Compound & Space group & Case & Functional & Remark & Result \\
\hline
wurtzite GaN with Ca on 8.33% of the cation sites and Ti on 8.33% of the cation sites & - & (0001) film at 0% biaxial strain, one quasi-random Ga40Ca4Ti4N48 cell, single domain & LDA & not checked against measurements & piezoelectric coefficient e$_{33}$ 1.19 C/m2; piezoelectric coefficient e$_{31}$ -0.38 C/m2; piezoelectric coefficient e$_{15}$ -0.31 C/m2; piezoelectric stress constant e$_{31}$,f of a clamped thin film -0.81 C/m2 \\
bilayer of GaSe-type GaInTe2 (Te-In-Ga-Te from the bottom) on GaSe-type GaInTe2 (Te-Ga-In-Te from the bottom) in AbbA BccB stacking & - & stacking sequence read from the bottom up, capital letters denote anions & optB86b-vdW & not checked against measurements & ΔV (top vacuum − bottom vacuum) -35.3 mV; rigid-layer shear mode frequency 12.2 1/cm; layer-breathing phonon frequency with the layers treated as rigid 20.8 1/cm; average electrostatic potential at the top-layer atoms relative to the bottom-layer atoms -36.5 mV \\
the reaction 2 NiCp2(g) + 3 AlI3(g) + 13/2 H2(g) → Ni2Al3(s) + 4 CpH(g) + 9 HI(g) & - & - & optB88-vdW//rev-vdW-DF2 & this method missed its lab check, putting depositions too far uphill & ΔE$_{rxn}$ (electronic) 3.78 eV; Δ$_r$G at 200 °C, p$_i$ = 1 bar for every gas 2.70 eV; Δ$_r$G at 300 °C, p$_i$ = 1 bar for every gas 2.45 eV; Δ$_r$G at 400 °C, p$_i$ = 1 bar for every gas 2.23 eV \\
clean (101) face of anatase-phase TiO$_2$ & - & etch step CF3I(g) → CF3 (on 1 O and 1 Ti) + I (on 1 Ti) (CF3I breaking its C-I bond), 1.16 nm² surface cell & transition-state theory on r2SCAN+rVV10 & not checked against measurements & log₁₀ of the barrier-crossing rate (s⁻¹ per free site) from the gas phase at 25 °C and 1 Torr -26.1; log₁₀ of the barrier-crossing rate (s⁻¹ per free site) from the gas phase at 250 °C and 1 Torr -14.2; log₁₀ of the barrier-crossing rate (s⁻¹ per free site) from the gas phase at 600 °C and 1 Torr -7.7; log10 k (k in s⁻¹, reaction from the adsorbed state, 25 °C) -22.9; log10 k (k in s⁻¹, reaction from the adsorbed state, 250 °C) -7.4; log10 k (k in s⁻¹, reaction from the adsorbed state, 600 °C) 0.8 \\
bimolecular gas-phase insertion step SiHCl + SiH$_2$Cl$_2$ → SiH$_2$ClSiHCl$_2$ & - & - & ωB97X-D3(BJ) & - & Si···Cl distance for the cleaved bond in the product 3.54 Å; MBO(Si···Cl) for the cleaved bond in the product 0.02; Si-Si distance (new bond in the product) 2.32 Å; Si-Si Mayer bond order (new bond in the product) 0.91; interatomic distance R(Si-Cl) of the newly created bond in the product 2.04 Å; MBO of the newly formed Si–Cl bond in the product 1.18 \\
diffusion of the Ti self-interstitial along the coincidence interface of C54 TiSi2(001) with Si-terminated 3C-SiC(111) & - & coincidence cell of 3:7 surface cells, in-plane misorientation 10.7°, SiC slab strained by 1.6% and 1%, a axis shortest and c axis longest & RPBE & the same calculation in r2SCAN missed its lab check; an idealized interface & migration energy barrier in the [110] direction 2.27 eV; migration energy in the plane, orthogonal to [110] 2.27 eV \\
ordered Hf$_{0.5}$Zr$_{0.5}$O$_2$ & Pc, monoclinic & Ti$_\text{Hf}$ center, N↑ − N↓ equivalent to 1 μB at q = +1 and 0 μB at q = 0 & r2SCAN & the same atoms are lower as another defect; one charge would lose its carrier to a band & offset ΔQ of the potential energy curve minima for charge states +1 and 0 2.43 amu^½ Å; maximum atomic displacement between charge states +1 and 0 0.19 Å \\
Al & Fm$\bar{3}$m, cubic & complex of off-centre F_Al with one O interstitial, 108-site cell, d(F–O) = 2.66 Å, 1 host neighbor in common, CN(F–Al) = 3, CN(O–Al) = 4 & RPBE on rescaled r2SCAN geometries & not checked against measurements; may include binding to the vacancy beside F; the interaction reaches far, so further shells and periodic images may matter & E$_{bind}$ (> 0 attractive, < 0 repulsive) 0.216 eV \\
a bilayer of GaSe-type Ga2SSe (S-Ga-Ga-Se from the bottom) on GaSe-type Ga2SSe (Se-Ga-Ga-S from the bottom) sliding from AbbA BccB to AbbA CaaC stacking & - & sites lettered from the bottom, anions in capitals & r2SCAN+rVV10 & not checked against measurements & cell parameter a (kept at the isolated-layer value) 3.664 Å; magnitude of the electrostatic potential step across a lone GaSe-type Ga2SSe layer on this lattice 0.216 V; change in electrostatic potential difference across the slab (vacuum above minus vacuum below) 7.2 mV; switchable P_2D (half the absolute change in vertical dipole per area) 0.032 pC/m; interlayer cohesive energy 15.08 meV/Å²; sliding barrier ΔE 15.24 meV per unit cell \\
β-phase ZrF$_4$($\bar{1}$11) & - & ligand transfer F* + CCl4 → Cl* + CFCl3, which hands Cl to a top Zr atom (originally bonded to 6 F), 1.80 nm² surface cell & HSE06-D3(BJ)//r2SCAN+rVV10 & r2SCAN+rVV10 missed its lab check on barriers; a lower path may exist; the saddle may be that of another motion & activation energy from the adsorbed state 1.45 eV; energy of the transition state relative to the isolated reactants 0.91 eV; E$_a$,rev (from the adsorbed products) 1.39 eV; highest overall barrier between any state and a later state, with the desorption step counted 1.45 eV \\
amorphous mixed oxide of indium, gallium and zinc in the atomic proportions 2:3:1 & - & O atom (neighbours Zn at 1.96 Å (which has 4 O), Ga at 2.03 Å (5 O), In at 2.11 Å (6 O), In at 2.33 Å (6 O)), sample 6, generated by quenching, no defect introduced, smeared by 1 eV, energy axis anchored to the peak position measured for ZnO & LAK with a full core hole on r2SCAN geometries & not checked against measurements; a learned potential made the glass & peak absorption cross section at the oxygen K edge (1st peak out of 3) 1.02 Mb; O K-edge XANES peak height (absolute cross section, 2nd of 3 peaks) 0.75 Mb; O K-edge NEXAFS cross section at the 3rd of 3 maxima 0.36 Mb \\
elementary step SiH$_3$Cl(ads) → SiH$_3$(ads) + Cl(ads) on NiSi(111) terminated by both Ni and Si, at a 1-dimethylamino-2-propoxide precoverage of 1.9 nm⁻² & - & 1.54 nm² cell, dmap: 1-dimethylamino-2-propoxide & rev-vdW-DF2 & the layer has a lower arrangement that the search missed; the barrier may be too low, as DFT didn't follow the whole path & Si-Cl separation at the saddle point for the dissociating bond 3.55 Å; ν$_{imag}$ of the transition state (magnitude, slab frozen) 35 1/cm; net Bader charge of the adsorbate at the transition state -0.68 e; zero-point energy contribution to the forward activation barrier -0.01 eV \\
bixbyite In$_2$O$_3$ & - & C$_\text{O}$ center, dopant-favourable growth limit, (Δμ_C, Δμ_O) = (0, -3.07) eV with respect to the elements & r2SCAN with HSE06 band edges & an unsure finite-size correction; not checked against measurements & formation energy at the VBM for charge state +5 -5.63 eV \\
reaction of W(CH$_3$O)Br$_4$ with CH$_3$OH to form W(CH$_3$O)$_2$Br$_3$ and HBr in the gas phase & - & - & transition-state theory with Eckart tunneling on r2SCAN-D4//ωB97X-D3(BJ) & the same calculation in ωB97M-V missed its lab check on rates; overstated, as the saddle lies below the reactants; strong spin-orbit coupling is left out & log10(k$_∞$/cm³ molecule⁻¹ s⁻¹) at 100 °C -11.5; log10(k$_∞$/cm³ molecule⁻¹ s⁻¹) at 200 °C -12.3; log10(k$_∞$/cm³ molecule⁻¹ s⁻¹) at 300 °C -12.7; log10(k$_∞$/cm³ molecule⁻¹ s⁻¹) at 400 °C -13.0 \\
Re & P6$_3$/mmc, hexagonal & Bi dissolved & RPBE on r2SCAN geometries & the same calculation in r2SCAN missed its lab check on differences between solutes & equilibrium vacancy-mechanism diffusion activation energy Q, measured from its lowest-energy site 4.26 eV \\
reaction of GeCl$_3$OCH$_3$ with CH$_3$OH to form GeCl$_2$(OCH$_3$)$_2$ and HCl in the gas phase & - & - & PBE0-D3(BJ)//ωB97X-D3(BJ) & - & heat of reaction ΔH at 298 K 23.6 kJ/mol \\